Computed values

Task: estimate the r²SCAN result for Y at the Σ5 (310)[001] symmetric tilt grain boundary in bcc Mo (one solute atom per 0.78 nm²) (remark: only its sign was checked against measurements).
Answer: Rice-Wang embrittlement energy per solute atom, signed negative for embrittlers and positive for cohesion enhancers, solute at its lowest-energy site on either fracture surface -2.46 eV and W$_{sep}$(segregated) − W$_{sep}$(clean), solute at the lowest-energy site on either fracture surface -0.50 J/m^2

Q: What does r²SCAN give for S in place of Si at the coincidence-lattice heterointerface of C54 TiSi$_2$(001) and N-terminated wurtzite AlN(000-1) (1 solute atom/0.79 nm², supercell matching 4:9 surface cells, rotation θ = 0.1°, ε(AlN) = 2.5%, 1.9%, with a < b < c) (remark: this method missed its lab check; an idealized interface, with no sites tried inside the AlN; may depend strongly on the coverage; the conductor would break within itself first; the fracture surfaces are metastable)?
A: The Rice-Wang change in work of separation per solute atom, solute on the TiSi$_2$ fracture surface (negative if embrittling) is -1.57 eV and the ΔW$_{sep}$/A, solute on the TiSi$_2$ fracture surface is -0.32 J/m^2.